DFT results

Task: estimate the DFT-PBEsol result for TiAg$_2$In (space group #99) (remark: without LO-TO splitting).
Answer: top optical phonon 218 cm⁻¹

Task: estimate the DFT-PBEsol result for LuScO$_2$S (space group #99) (in the unit cell of LaScO$_2$S) (remark: without LO-TO splitting).
Answer: top optical phonon 499 cm⁻¹

Task: estimate the DFT-PBEsol result for Zn$_5$S$_4$Se (space group #44) (remark: without LO-TO splitting).
Answer: top optical phonon 333 cm⁻¹

Task: estimate the r²SCAN+D3(BJ) result for Mo3SSe4Te (space group Cm) (-2.4% biaxial strain in the (100) plane) (remark: without LO-TO splitting).
Answer: top optical phonon 406 cm⁻¹

Q: What does DFT (r2SCAN) give for PbGe (space group #44) (remark: without LO-TO splitting)?
A: The top optical phonon is 227 cm⁻¹.

Q: What does DFT-PBEsol give for Ca2ZnNi2 (space group Immm) (on the lattice of Ca2MgNi2) (remark: without LO-TO splitting)?
A: The top optical phonon is 219 cm⁻¹.

Task: estimate the PET-OMAD-S (machine-learned potential) result for Sb$_3$GaN$_2$As$_2$ (space group #38) (remark: without LO-TO splitting).
Answer: top optical phonon 480 cm⁻¹

Q: What does DFT-PBEsol give for HgHfCl6 (space group R-3) (+3% uniaxial strain along [0001]) (remark: without LO-TO splitting)?
A: The top optical phonon is 332 cm⁻¹.

Q: What does SevenNet-l3i5 (machine-learned potential) give for LaNiGa$_3$ (space group #119) (remark: without LO-TO splitting)?
A: The top optical phonon is 216 cm⁻¹.

Task: estimate the hybrid DFT (HSE06) result for In$_4$AlPAs$_4$ (space group #160) (uniaxially strained by -3% along [11-20], zero transverse strain) (remark: without LO-TO splitting).
Answer: top optical phonon 374 cm⁻¹

Q: What does HSEsol give for TlLaHgBr$_6$ (space group #149) (at 1 GPa) (remark: without LO-TO splitting)?
A: The top optical phonon is 169 cm⁻¹.

Task: estimate the PET-OMAD-S (machine-learned potential) result for TiMoSi$_2$ (space group #25) (remark: without LO-TO splitting).
Answer: top optical phonon 446 cm⁻¹